Sn₄Ni₃(001) [C2/m], 15.3 Å thick film / r²SCAN (remark: doubtful: it includes the strain energy of another functional's geometry) / surface energy γ 0.99 J m⁻²
Ge₃C(112̄0) [P3m1], 3.6 Å thick film / GGA-PBE / surface energy γ 0.30 J m⁻²